Formula	Symmetry	System	Functional	Remark	Result
gaseous Ru(NMe2)3⁻	-	singlet, anion of: tris(dimethylamido)ruthenium	r2SCAN-D4//ωB97X-D3(BJ)	-	relative electronic energy of the triplet (singlet = 0) 0.67 eV
NiSi2	-	close-packed B-type step (triangular microfacet) on the (111) surface, fluorite structure, unreconstructed, terrace ending in a whole Si-Ni-Si layer, one layer high, from the vicinal (553) surface with terraces 14.3 Å wide, second lowest-energy edge termination in PBEsol at midway chemical potentials, whose least coordinated atom is Ni with 4 neighbours, with 1 fewer Si atom per period than the crystal and its terraces would have, mean over the Si atoms with 6 neighbours within 2.80 Å	PBEsol	-	displacement Δz from the ideal bulk site along the outward normal of the vicinal surface -0.09 Å; mean signed deviation of bond lengths from their bulk values -1.6 %
amorphous oxide with a metal composition of In:Ga:Zn = 1:2:1	-	H atom (of a hydroxyl; nearest O at 0.967 and 2.31 Å; its O has In at 2.12 Å (which has 6 O), In at 2.31 Å (6 O)) at interstitial H (charge +1; as a hydroxyl; nearest metals In at 2.7 Å, Ga at 2.9 Å, In at 2.9 Å, Ga at 3.2 Å and Ga at 3.3 Å)	LAK on r2SCAN geometries	such values missed their lab check, which had only other elements; a learned potential made the glass; includes a lasting rearrangement of the glass	²H C_Q 0.300 MHz; ηQ 0.02
C2 on Al-terminated Al3Ta(110)	-	-	optB88-vdW//rev-vdW-DF2	the same calculation in rev-vdW-DF2 missed its lab check	formation energy relative to CH4(g) and H2(g) 3.90 eV
monoclinic (P21/c) Hf0.5Zr0.5O2 with In on 3.12% of the cation sites and Ta on 3.12% of the cation sites	-	stress-free, one quasi-random Hf15Zr15InTaO64 cell	LDA	not checked against measurements	mean optical dielectric constant 5.16
bare TiN(100)	-	reaction [C2H2N3]* + MoO2Cl2 → Cl* + [C2H2N3]MoO2Cl* at a full inhibitor layer of 1,2,4-triazole (bound by triazole → C2H2N3* + ½ H2; 5.6 per nm²), less one molecule per cell,, 1.78 nm² cell	r2SCAN+rVV10	-	Mo–N distance of the forming or breaking bond in the activated complex 2.67 Å; Cl–Ti distance of the forming or breaking bond in the activated complex 3.81 Å; Mo–Cl distance of the forming or breaking bond in the activated complex 2.45 Å; N–Ti distance of the forming or breaking bond in the activated complex 2.86 Å
a free-standing (001) film of 6 cation layers cut from polar orthorhombic (Pca21) HfO2	-	polar axis c, 1×2 cell, with 3 × (OH⁻ added on the positive face and H⁺ added on the negative face) per 52 Å² cell	r2SCAN+rVV10	not checked against measurements; includes the effect of the field from its faces' net charge	surface excess energy per unit area relative to the parent crystal and gaseous H2O at 0 K, averaged over both sides 1.055 J m-2; formation energy relative to monoclinic P21/c bulk and gas-phase H2O at 0 K 332.4 meV per cation
the gas-phase reaction SiH(OMe)3 → Si(OMe)3 + H	-	-	r2SCAN-D4//PBE0-D3(BJ)	-	DH_298 (bond dissociation enthalpy) 384.3 kJ/mol
m-ZrO2 (100) slab in vacuum (P21/c, 6 cation layers)	-	both surfaces substituted, each with 1 × (3 O → 2 N) per 28 Å²	r2SCAN+rVV10	not checked against measurements	interlayer spacing between cation layers 1 and 2 (numbered from the surface, averaged over both faces) 2.075 Å; interlayer spacing between cation layers 2 and 3 (numbered from the surface, averaged over both faces) 2.808 Å; interlayer spacing between cation layers 3 and 4 (numbered from the surface, averaged over both faces) 2.255 Å
CH3CHCH3 adsorbed on Si/Ti-terminated C54-TiSi2(131) (axes a < b < c)	-	-	RPBE//rev-vdW-DF2	the same calculation in rev-vdW-DF2 missed its lab check	formation energy relative to CH4(g) and H2(g) 2.26 eV
a-InGaZnO4 (cooling rate 270 K/ps)	-	O atom (bonded to 3 In and 1 Ga; 2.65 Å from the defect) at an O vacancy (charge 0; the missing O was bonded to 2 In and 1 Ga; nearest metals Ga at 1.6 Å, In at 1.7 Å, In at 2.5 Å, In at 3.5 Å and In at 3.5 Å)	LAK on r2SCAN geometries	such values missed their lab check; a learned potential made the glass	¹⁷O quadrupole coupling constant (C_Q) 2.75 MHz
the reaction CH3CH(CH2)NCHCNC(CH2)CH3* → CH3CH(CH2)NCHCNC(CH2)CH2* + H* on Ni-terminated δ-Ni2Si(100) (axes b < a < c)	-	-	optB88-vdW//rev-vdW-DF2	not checked against measurements	reaction energy E_rxn, non-interacting separate adsorbates 0.41 eV
the aqueous conversion of [Hg(OH)2(H2O)] (T-shaped, singlet) to [Hg(OH)2] (linear, singlet)	-	balanced by liquid water	r2SCAN-D4/SMD//B3LYP-D4 with no outer waters	not checked against measurements	standard Gibbs energy change at 25 °C -6.7 kJ/mol
perovskite NdAlO3	-	stress-free, space group R-3c, pseudocubic axes a ≤ b ≤ c, single domain at 0 K and fixed strain	r2SCAN+rVV10 with its own Born charges and ε∞	functionals give different space groups	static k-value in the a direction 22.4; εb(0) 22.5; c-axis static dielectric constant 22.5
aqueous-phase peroxyacetic acid oxidation of the Ge-H bond in a GeH(SiH3)F-H cluster representing SiGe	-	3 additional explicit water molecules, 1 M etchant, stepwise oxidation	ωB97M-V/SMD//B3LYP-D4	this method missed its lab check; no saddle was found, so a constrained structure stands in for it	ΔE‡_el (separated reactants → TS1, Ge-O bond formation) -25.1 kJ/mol
Cl_i in a-In-Ga-Zn-O (In:Ga:Zn = 3:2:1)	-	where at charge -1 it settles as chloride, Cl forming a 2.33 Å bond to Ga and a 2.79 Å bond to In, Fermi level at the bottom of the conduction band, ½Cl2 as the reference state	HSE06 (relaxed in HSE06)	a learned potential made the glass; not checked against measurements; one site in one model	formation energy at charge -1 -1.14 eV
amorphous In-Ga-Zn oxide (In:Ga:Zn = 5:1:6)	-	hydroxyl's O at interstitial H (charge +1)	r2SCAN with half a core hole	such values missed their lab check; a learned potential made the glass; some sites include a lasting rearrangement of the glass	shift in the centre of gravity of the O K-edge absorption with respect to the same atom in the absence of the defect, mean across 16 sites 1.44 eV; defect-induced shift of the O K-edge XAS centroid for the same atom (lowest of 16 sites) 1.08 eV; change in centroid energy of an atom's O K-edge absorption on introducing the defect, highest of 16 sites 2.04 eV; site-to-site variation in the centroid shift of the oxygen K-edge absorption spectrum (1σ, 16 sites) 0.28 eV; site-averaged oxygen K-edge X-ray absorption centroid shift (8 sites bonded to 2 indium and 1 zinc atoms, each referenced to the same atom without the defect) 1.43 eV; site-averaged oxygen K-edge X-ray absorption centroid shift (5 sites bonded to 1 indium and 2 zinc atoms, each referenced to the same atom without the defect) 1.41 eV
solid Rh(C16H27)(C2H4)2 (C16H27 has SMILES Cc1c(C(C)C)c(C(C)C)[c-](C)c1C(C)C)	-	molecular crystal in the P21/c structure, primitive cell of 4 formula units	PBE0-D4//rev-vdW-DF2	the same calculation in rev-vdW-DF2 missed its lab check on differences between like compounds	ΔE_sub (static, no vibrations) 95.9 kJ/mol; sublimation enthalpy at 298 K, estimated as the static lattice energy magnitude minus 2RT 91.0 kJ/mol; change in D4 dispersion energy on sublimation (static, gas minus crystal) 115.7 kJ/mol
hexagonal La2O3	P-3m1	vacancy of La, net spin 1 μB at charge 0 and 0 μB at charge -1, in a metastable form at charge -1	r²SCAN	the same atoms are lower as another defect; such barriers missed their lab check, and real ones can be far lower	classical electron-capture energy barrier from the crossing of the configuration-coordinate curves, initial charge 0 1.19 eV
the gas-phase dissociative ionization e⁻ + MoCl(NCMe)2 → Mo(NCMe)2 + Cl⁺ + 2 e⁻	-	NCMe: acetonitrile	B2GP-PLYP-D3(BJ)//ωB97X-D3(BJ)	not checked against measurements	thermochemical onset at 0 K 17.33 eV
amorphous In-Ga-Zn oxide (In:Ga:Zn = 2:1:1)	-	O atom (of a hydroxyl; neighbours In at 2.13 Å (which has 5 O), In at 2.13 Å (6 O), In at 2.53 Å (3 O); H at 1.005 Å; 1.0 Å from the defect) at interstitial H (charge -1; as a hydroxyl; nearest metals In at 2.6 Å, In at 2.6 Å, Ga at 2.6 Å, In at 3.0 Å and In at 3.1 Å)	LAK ΔSCF on r2SCAN geometries	a learned potential made the glass; it may ionize in a larger cell; metals trap two of the electrons, and in HSE06 such forms are almost never as stable as charge +1; includes a lasting rearrangement of the glass; without the cell's charged background, about 0.2 eV higher per unit of positive charge	EB(O 1s) − ⟨EB(O 1s, defect-free film)⟩ 1.26 eV
CH3CCH on Si-terminated TaSi2(10-12)	-	-	RPBE//rev-vdW-DF2	the same calculation in rev-vdW-DF2 missed its lab check on binding energies	harmonic Gibbs free energy of adsorption at 10 Pa and 200 °C -0.30 eV; harmonic Gibbs free energy of adsorption at 10 Pa and 300 °C -0.03 eV; harmonic Gibbs free energy of adsorption at 10 Pa and 400 °C 0.24 eV
clean (110) surface of NiAl	-	F atom (bonded to 2 Al of the surface; one of 2 alike) of reacted XeF2 (split into Xe (with no bond to the surface) and 2 × F (on Al)), adsorbed at an areal density of 1.08/nm²	r2SCAN+rVV10	other products may be lower	d_min(F_ads–Al_surf) 1.87 Å; d_max(F–Al_surf) 1.93 Å; height z (z = 0 at the top heavy atom of the adsorbate-free surface) 1.5 Å
an isolated pair of neutral B and Na atoms	-	lowest electronic state found, relative to the separate atoms	scalar-relativistic PBE0	not checked against measurements	V(r = 0.05 Å) 11364.4 eV; V(r = 0.07 Å) 7279.4 eV; V(r = 0.1 Å) 4360.1 eV; V(r = 0.125 Å) 3069.0 eV; V(r = 0.15 Å) 2256.7 eV; V(r = 0.2 Å) 1343.2 eV